Calculated properties

| crystal | space group | theory | result |
|---|---|---|---|
| YIrC2 | Amm2 | DFT (r2SCAN) | states at the Fermi level per eV per atom of its element (Y 4d) 0.24; states at the Fermi level per eV per atom of its element (Ir 5d) 0.33; states at the Fermi level per eV per atom of its element (C 2p) 0.11 |
| orthorhombic Ti6SnSb | No. 38 | DFT (r2SCAN) | states at the Fermi level per eV per atom of its element (Ti 3d) 0.66; states at the Fermi level per eV per atom of its element (Sn 5s) 0.005; states at the Fermi level per eV per atom of its element (Sn 5p) 0.091; states at the Fermi level per eV per atom of its element (Sb 5s) 0.005; states at the Fermi level per eV per atom of its element (Sb 5p) 0.060 |
| orthorhombic Ti5Ru6Zn | No. 71 | DFT (r2SCAN) | states at the Fermi level per eV per atom of its element (Ti 3d) 0.42; states at the Fermi level per eV per atom of its element (Ru 4d) 0.37; states at the Fermi level per eV per atom of its element (Zn 3d) 0.040 |
| Na2HgPb | Cmcm | DFT (r2SCAN) | states at the Fermi level per eV per atom of its element (Hg 5d) 0.006; states at the Fermi level per eV per atom of its element (Pb 6s) 0.018; states at the Fermi level per eV per atom of its element (Pb 6p) 0.53 |
| orthorhombic Ca2MgCu2 | No. 71 | DFT (r2SCAN) | states at the Fermi level per eV per atom of its element (Ca 3d) 0.58; states at the Fermi level per eV per atom of its element (Cu 3d) 0.071 |
| orthorhombic VPd6Cu5 | No. 65 | DFT (r2SCAN) | states at the Fermi level per eV per atom of its element (V 3d) 1.66; states at the Fermi level per eV per atom of its element (Pd 4d) 0.30; states at the Fermi level per eV per atom of its element (Cu 3d) 0.16 |
| tetragonal Ti2CrPd9 | No. 123 | DFT (r2SCAN) | states at the Fermi level per eV per atom of its element (Ti 3d) 0.74; states at the Fermi level per eV per atom of its element (Cr 3d) 1.44; states at the Fermi level per eV per atom of its element (Pd 4d) 0.38 |
| tetragonal MgTi2Ni3 | No. 123 | DFT (r2SCAN) | states at the Fermi level per eV per atom of its element (Ti 3d) 1.10; states at the Fermi level per eV per atom of its element (Ni 3d) 0.50 |
| ZrCu4Zn8 | I4/mmm | DFT (r2SCAN) | states at the Fermi level per eV per atom of its element (Zr 4d) 1.28; states at the Fermi level per eV per atom of its element (Cu 3d) 0.098; states at the Fermi level per eV per atom of its element (Zn 3d) 0.008 |
| YPt2Sn2 | P4/nmm | DFT (r2SCAN) | states at the Fermi level per eV per atom of its element (Y 4d) 0.81; states at the Fermi level per eV per atom of its element (Pt 5d) 0.31; states at the Fermi level per eV per atom of its element (Sn 5s) 0.046; states at the Fermi level per eV per atom of its element (Sn 5p) 0.36 |
| monoclinic BaCu3Zn9 | No. 12 | DFT (r2SCAN) | states at the Fermi level per eV per atom of its element (Ba 5d) 1.36; states at the Fermi level per eV per atom of its element (Cu 3d) 0.11; states at the Fermi level per eV per atom of its element (Zn 3d) 0.008 |
| monoclinic Ti8MoAl2 | No. 12 | DFT (r2SCAN) | states at the Fermi level per eV per atom of its element (Ti 3d) 0.66; states at the Fermi level per eV per atom of its element (Mo 4d) 0.24; states at the Fermi level per eV per atom of its element (Al 3p) 0.33 |
| rhombohedral Sr2Mg16In | No. 160 | DFT (r2SCAN) | states at the Fermi level per eV per atom of its element (Sr 4d) 1.01; states at the Fermi level per eV per atom of its element (In 5s) 0.050; states at the Fermi level per eV per atom of its element (In 5p) 0.57 |
| Mg3AgAu2 | P-3m1 | DFT (r2SCAN) | states at the Fermi level per eV per atom of its element (Ag 4d) 0.025; states at the Fermi level per eV per atom of its element (Au 5d) 0.042 |
| SrRu2Ge2B | P4/mmm | DFT (r2SCAN) | states at the Fermi level per eV per atom of its element (Sr 4d) 0.36; states at the Fermi level per eV per atom of its element (Ru 4d) 0.43; states at the Fermi level per eV per atom of its element (Ge 4s) 0.027; states at the Fermi level per eV per atom of its element (Ge 4p) 0.31; states at the Fermi level per eV per atom of its element (B 2p) 0.091 |
| trigonal K3Li2AlF9 | No. 164 | DFT (r2SCAN) | states at the Fermi level per eV per atom of its element (Al 3p) 0.00; states at the Fermi level per eV per atom of its element (F 2p) 0.32 |
| triclinic KLiI2Br6 | No. 1 | r2SCAN+rVV10 | states at the Fermi level per eV per atom of its element (I 5p) 0.24; states at the Fermi level per eV per atom of its element (Br 4p) 0.085 |
| TlNi2S2 | I4/mmm | DFT (r2SCAN) | states at the Fermi level per eV per atom of its element (Tl 6s) 0.027; states at the Fermi level per eV per atom of its element (Tl 6p) 0.11; states at the Fermi level per eV per atom of its element (Ni 3d) 0.90; states at the Fermi level per eV per atom of its element (S 3p) 0.61 |
| tetragonal Cu3Ag5 | No. 99 | DFT (r2SCAN) | states at the Fermi level per eV per atom of its element (Cu 3d) 0.086; states at the Fermi level per eV per atom of its element (Ag 4d) 0.042 |
| orthorhombic BaAgSn2 | No. 63 | DFT (r2SCAN) | states at the Fermi level per eV per atom of its element (Ba 5d) 0.38; states at the Fermi level per eV per atom of its element (Ag 4d) 0.067; states at the Fermi level per eV per atom of its element (Sn 5s) 0.038; states at the Fermi level per eV per atom of its element (Sn 5p) 0.40 |
| monoclinic Ni3RhAs8 | No. 10 | DFT (r2SCAN) | states at the Fermi level per eV per atom of its element (Ni 3d) 0.24; states at the Fermi level per eV per atom of its element (Rh 4d) 0.23; states at the Fermi level per eV per atom of its element (As 4s) 0.029; states at the Fermi level per eV per atom of its element (As 4p) 0.21 |
| Ca5La | Amm2 | DFT (r2SCAN) | states at the Fermi level per eV per atom of its element (Ca 3d) 0.44; states at the Fermi level per eV per atom of its element (La 5d) 1.46; states at the Fermi level per eV per atom of its element (La 4f) 0.074 |
| CrGe2 | Pnma | DFT (r2SCAN) | states at the Fermi level per eV per atom of its element (Cr 3d) 0.57; states at the Fermi level per eV per atom of its element (Ge 4s) 0.029; states at the Fermi level per eV per atom of its element (Ge 4p) 0.15 |
| monoclinic Ag2Cu2AsO6 | No. 12 | r2SCAN+U | states at the Fermi level per eV per atom of its element (Ag 4d) 0.56; states at the Fermi level per eV per atom of its element (Cu 3d) 0.29; states at the Fermi level per eV per atom of its element (As 4s) 0.002; states at the Fermi level per eV per atom of its element (As 4p) 0.010; states at the Fermi level per eV per atom of its element (O 2p) 0.41 |
| tetragonal Sr2SnSb2 | No. 127 | r2SCAN+rVV10 | states at the Fermi level per eV per atom of its element (Sr 4d) 0.37; states at the Fermi level per eV per atom of its element (Sn 5s) 0.065; states at the Fermi level per eV per atom of its element (Sn 5p) 0.54; states at the Fermi level per eV per atom of its element (Sb 5s) 0.051; states at the Fermi level per eV per atom of its element (Sb 5p) 0.47 |
| La6Mg23C | Fm-3m | DFT (r2SCAN) | states at the Fermi level per eV per atom of its element (La 5d) 1.91; states at the Fermi level per eV per atom of its element (La 4f) 0.11; states at the Fermi level per eV per atom of its element (C 2p) 0.13 |
| hexagonal Nb4ZnC2As | No. 187 | DFT (r2SCAN) | states at the Fermi level per eV per atom of its element (Nb 4d) 0.56; states at the Fermi level per eV per atom of its element (Zn 3d) 0.016; states at the Fermi level per eV per atom of its element (C 2p) 0.065; states at the Fermi level per eV per atom of its element (As 4s) 0.024; states at the Fermi level per eV per atom of its element (As 4p) 0.073 |
| DyPo | Fm-3m | r2SCAN+rVV10 | states at the Fermi level per eV per atom of its element (Dy 5d) 1.04; states at the Fermi level per eV per atom of its element (Po 6p) 0.080 |
| Sr2MgRh4Bi3 | P-4m2 | DFT (r2SCAN) | states at the Fermi level per eV per atom of its element (Sr 4d) 0.45; states at the Fermi level per eV per atom of its element (Rh 4d) 0.70; states at the Fermi level per eV per atom of its element (Bi 6s) 0.026; states at the Fermi level per eV per atom of its element (Bi 6p) 0.57 |
| tetragonal CaLa2YCo | No. 123 | DFT (r2SCAN) | states at the Fermi level per eV per atom of its element (Ca 3d) 0.59; states at the Fermi level per eV per atom of its element (La 5d) 1.41; states at the Fermi level per eV per atom of its element (La 4f) 0.15; states at the Fermi level per eV per atom of its element (Y 4d) 1.31; states at the Fermi level per eV per atom of its element (Co 3d) 0.37 |
| hexagonal Nb4GaC3 | No. 194 | DFT (r2SCAN) | states at the Fermi level per eV per atom of its element (Nb 4d) 0.43; states at the Fermi level per eV per atom of its element (Ga 4s) 0.049; states at the Fermi level per eV per atom of its element (Ga 4p) 0.15; states at the Fermi level per eV per atom of its element (C 2p) 0.083 |
| hexagonal Hf3C2As | No. 194 | DFT (r2SCAN) | states at the Fermi level per eV per atom of its element (Hf 5d) 0.41; states at the Fermi level per eV per atom of its element (C 2p) 0.084; states at the Fermi level per eV per atom of its element (As 4s) 0.011; states at the Fermi level per eV per atom of its element (As 4p) 0.26 |